Computed values

Crystal & Case & Theory & Remark & net Hf loading per cycle at T = 100 °C [atoms/nm²] & net N loading per cycle at T = 100 °C [atoms/nm²] & net Hf loading per cycle at T = 200 °C [atoms/nm²] & net N loading per cycle at T = 200 °C [atoms/nm²] \\
\hline
thermal ALD of HfN on Hf/N-terminated HfN(100) from HfCpCl3, then (CH3)2NNH2 & doses: 10 Pa for 2 s then 100 Pa for 10 s, with 5 s purges & a mean-field microkinetic model on r2SCAN+rVV10//rev-vdW-DF2 (worse than guessing on published processes) & this model missed its lab check; the model lacks some of a nitride's states, so a lack of growth may be false; growth from the precursor alone may be false; the model has no sink for the precursor's carbon, so any that stays limits growth; saturation is unsure, as dense layers rebuild the surface; no growth of HfN; that may be false, as this functional puts deposition too far uphill & 0.00 & 0.00 & 0.00 & 0.00 \\